First-principles data

formula	symmetry	method	result
ordered Hf0.5Ti0.5N	Pmmn, No. 59	r²SCAN	N(E) within ~0.4 eV of E_F 0.342 states/eV per atom
CoAs	Pnma	GGA-PBEsol	N(E) within ~0.4 eV of E_F 0.608 states/eV per atom; maximum site-projected spin moment 0.214 μ_B